1. RuRh (space group #166), -2.25% (11-20) biaxial strain, out-of-plane dimension fixed: DFT-r2SCAN nearest-neighbor distance averaged over all atoms 2.630 Å, shortest center-to-vertex distance in the Ru coordination polyhedron 2.630 Å, longest Ru bond length in the first coordination shell 2.675 Å
2. TaPb2CGe2 (space group P3m1), at 0.5 GPa: PET-MAD-S 1.6 (machine-learned potential) volume 22.1 Å3/atom
3. ordered W0.75Mo0.25Se2 (space group #44), (001) in-plane biaxial strain of -1%: PBE+D3(BJ) (remark: doubtful) effective mass of electrons 0.45 m_0
4. HfGeSi4N8 (space group #6), (001) in-plane biaxial strain of -1.2%: HSE06@PBE calculated Eg 4.10 eV